DFT results

[r2SCAN+rVV10] fluorinated monoclinic HfO2(-111), with 18.3 F per nm², top Hf atom (originally bonded to 6 F; already out on the surface, 6.3 Å from its lattice site) carrying 2 NH3, in a rebuilt form of the surface, 1.31 nm² cell (remark: the surface has many rebuilt forms, and lower ones may exist; the surface is metastable, as it has a lower form): Bader net atomic charge (NAC) of Hf = 2.81 e, net Bader charge of all ligands = 0.27 e, outward displacement Δz of the hafnium atom = -0.29 Å, smallest bond length linking the hafnium atom to the surface = 2.15 Å, number of remaining Hf–surface bonds = 3